GGA-PBE run on CuNiCo (110) (space group I4mm), film thickness 7.0 Å finished: net spin moment = 0.79 μB per atom
GGA-PBE run on GaMnNi₂ (100) (space group I4/mmm), film thickness 7.5 Å finished: net spin moment = 1.05 μB per atom
GGA-PBE run on ordered CrAs₀.₅Sb₀.₅ (space group P-6m2) finished: net spin moment = 1.34 μB per atom
HSE run on Ni4SiGeO8 (space group F-43m) (remark: doubtful) finished: net spin moment = 0.57 μB per atom
r²SCAN run on L10 NiFe (space group P4/mmm), (110) surface, 7.0 Å film finished: net spin moment = 1.83 μB per atom
GGA-PBE run on Ag, (001) film, about 8 Å thick, with Co for the outermost Ag finished: net spin moment = 0.96 μB per atom
revPBE run on TiNbO₄ (100) (space group I-4m2), film thickness 5.9 Å finished: net spin moment = 0.04 μB per atom
AM05 run on murashkoite (iron monophosphide) (remark: not the ground state) finished: net spin moment = 0.16 μB per atom
r²SCAN run on NiCo (001) (space group Fd-3m), film thickness 6.9 Å (remark: doubtful) finished: net spin moment = 1.29 μB per atom
GGA-PBE run on dicobalt boride (Co₂B) (space group I4/mcm), (101) face, film thickness 6.5 Å finished: net spin moment = 0.75 μB per atom
GGA-PBEsol run on Bh CoPt (space group P-6m2), (11-20) surface, 5.4 Å film finished: net spin moment = 1.17 μB per atom
GGA-PBE run on cobalt (Co), (0001) surface slab, with a thickness of about 14 Å finished: net spin moment = 1.67 μB per atom
GGA-PBEsol run on C38-type manganese aluminum germanide (100), film thickness 9.6 Å finished: net spin moment = 0.75 μB per atom
GGA-PBE run on MnNb (010) (space group Cmmm), film thickness 4.5 Å finished: net spin moment = 0.42 μB per atom
DFT-LDA run on PdCoFe₂ (110) (space group P4/mmm), film thickness 7.8 Å finished: net spin moment = 1.93 μB per atom
DFT-LDA run on Co₂Fe (space group P-3m1) finished: net spin moment = 1.83 μB per atom
GGA-PBE run on bcc iron (001) (space group Im-3m), film thickness 9.8 Å finished: net spin moment = 2.49 μB per atom
DFT-LDA run on NiCdCl₄ (space group C2/m), 2D form, 2-layer slab finished: net spin moment = 0.33 μB per atom
DFT-LDA run on MnLaSi₂ (001) (space group Cmcm), film thickness 10.0 Å finished: net spin moment = 0.49 μB per atom
optB88-vdW run on TiCsBr₃ (space group P6₃/mmc) finished: net spin moment = 0.30 μB per atom
DFT-LDA run on Ir₂MnTiBr₁₂ (space group C2) finished: net spin moment = 0.31 μB per atom
DFT-LDA run on Fe3Co2 (space group R-3m), (0001) surface, 12.3 Å film finished: net spin moment = 2.17 μB per atom
WC run on L12 PtFe₃ (space group Pm-3m) finished: net spin moment = 1.99 μB per atom; vs measured: saturation moment per atom = 2.2 μB (Cu3Au (L1_2) type, ordered, extrapolated to 0 K, magnetization)
RPBE run on Fe3Ga, (111) film, about 8 Å thick finished: net spin moment = 1.81 μB per atom